| Crystal | Symmetry | Theory | Remark | Formation energy [eV/atom] |
|---|---|---|---|---|
| Hg3Te2I2 | I213 | MS1 | - | -0.3 |
| BGe2P | I-42d | MACE-MPA-0 (machine-learned potential) | - | 0.1 |
| Bi2AlIn4Sb3 | P1 | LDA | doubtful: it includes the strain energy of another functional's geometry | 0.0 |
| Y2ScInO | P4/mmm | PBEsol | - | -1.5 |